Computed values

[HSE06-D3(BJ)//r2SCAN+rVV10 with a ωB97M-V cluster correction] amorphous SiO2 with a surface OH density of 4.1 nm⁻², etch step (*O)3SiF + CH2F2(g) → (*O)2SiF2 + *OCH2F (CH2F2 breaking the Si-O back bond), at the Si that starts bonded to F at 1.58, O at 1.60, O at 1.61 and O at 1.63 Å, whose 1.63 Å bond breaks, 1.45 nm² cell (remark: not checked against measurements; one patch of a glass that a learned potential made; one site of one small amorphous model; the reference surface relaxed to a lower form; the surface is metastable, as it has a lower form): adsorption energy E_ads before reaction (negative = exothermic) = -0.37 eV, reaction energy from separated reactants to product = -1.29 eV
[RPBE//r2SCAN+rVV10] otherwise H-covered Si(001)-2×1 with rebonded SB steps, reaction SiH3Cl(g) → SiH3* + Cl* (dissociative adsorption) at the two atoms of the upper terrace's last dimer (bare Si and bare Si), 4.73 nm² cell (remark: not checked against measurements): E_ads before reaction (negative = bound) = 0.09 eV, reaction energy relative to the separated reactants = -1.80 eV
[HSE06-D3(BJ)//r2SCAN+rVV10] Si0.5Ge0.5(100) with coadsorbed OH (on every dimer Si) and H (on every dimer Ge) in an alternating-side pattern along the row, etch step (*Ge)(*GeH)(*Si)Si(OH) + H2O(g) → (*Ge)(*GeH)Si(OH)2 + *SiH (H2O breaking the Si-Si back bond), at the Si that starts bonded to O at 1.66, Si at 2.36, Ge at 2.40 and Ge at 2.47 Å, whose 2.36 Å bond breaks, 1.22 nm² cell (remark: not checked against measurements; one random arrangement of the alloy): adsorption energy E_ads before reaction (negative = exothermic) = -0.65 eV, reaction energy from separated reactants to product = -0.45 eV
[HSE06-D3(BJ)//r2SCAN+rVV10] H-terminated Ge(110), reaction SiCl2(g) + H* → SiHCl2* (insertion in a surface bond) at a surface Ge atom, 1.36 nm² cell (remark: not checked against measurements): E_ads before reaction (negative = bound) = -0.76 eV, reaction energy relative to the separated reactants = -2.21 eV